First-principles data

crystal	system	theory	remark	log10 of the forward rate constant from the adsorbed state (s⁻¹) at 250 °C
amorphous SiO2 film surface with an areal OH density of 4.1/nm²	reaction [C2H2N3]* + HfCp(NMe2)3 → NMe2* + [C2H2N3]Hf(C5H5)(NMe2)2 (HfCp(NMe2)3 = (cyclopentadienyl)tris(dimethylamido)hafnium) at a full inhibitor layer of 1,2,4-triazole (bound by triazole + OH* → C2H2N3* + H2O; 3.4 per nm²), less one molecule per cell,, 1.45 nm² cell, gas at 10 Pa	transition-state theory on ωB97M-V//r2SCAN+rVV10	not checked against measurements; a higher saddle may lie on the way; an unconfirmed saddle; one patch of a glass that a learned potential made; the slab has a lower form; with estimated vibrations	5.5